Calculated properties

1. In₄SbTe₃ [Pm-3m, no. 221]: r2SCAN+rVV10 magnetic moment per atom 0.0 μB per atom